Computed values

formula & symmetry & system & functional & remark & base-10 logarithm of the tracer self-diffusion coefficient of silver (or an upper bound on it) in the perfect lattice at 600 K, from molecular dynamics with a universal machine-learning potential [cm²/s] & base-10 logarithm of the silver ionic conductivity (or its upper limit) in the pristine crystal at 600 K from molecular dynamics with a universal interatomic potential [S/cm] \\
\hline
Cs2Ag2SnS4 & P2/c & element: Ag, temperature: 600, vacancies: 0 & PET-MAD, by classical dynamics & an upper limit & -8.08 & -3.39 \\